DFT results

HfO2 (space group Pca21), Si on Hf's site, charge +1, spin 1/2, about C1 symmetry, nucleus: Hf with 7 O at 2.01 to 2.48 Å, 2.48 Å from the atom with the most spin
functional: DD-PBE0 on HSE06 geometries
remark: the electron may be partly the host's own; the isotropic part lacks core polarization
isotropic ¹⁷⁷Hf hyperfine coupling a: -3.88 MHz
axial ¹⁷⁷Hf hyperfine coupling b (A∥ = a + 2b): 0.17 MHz